Simulation summary

* monoclinic Sc8Te3Se9 (C2): LC-ωPBE calculated minimum direct energy gap 5.655 eV
* kesterite Ag2ZnSiS4, -1.5% equibiaxial strain in (001): DFT (r2SCAN) calculated minimum direct energy gap 2.286 eV; vs measured: unstrained Ag2ZnSiS4 (Pc): optical gap = 3.28 eV
* tetragonal In3Ga2P4As (I-4m2), under 1.5 GPa pressure: DFT-PBEsol calculated minimum direct energy gap 0.671 eV
* orthorhombic Sn5STe4 (Imm2): DFT-PBEsol (remark: doubtful: the gap is so narrow that the bands may be crossed or inverted) calculated minimum direct energy gap 0.128 eV
* monoclinic PdSnTeSe3 (P2_1), uniaxial strain ε = -1% along [010]: hybrid DFT (HSE06) calculated minimum direct energy gap 0.858 eV
* KGaGeO4 (I-4), -3% uniaxial strain along [110]: DFT (r2SCAN) calculated minimum direct energy gap 2.648 eV
* S8O (Pca21), at 4 GPa: DFT (LDA) calculated minimum direct energy gap 1.897 eV
* orthorhombic Ca2Al2O5 (Immm): evGW0@r2SCAN calculated minimum direct energy gap 4.913 eV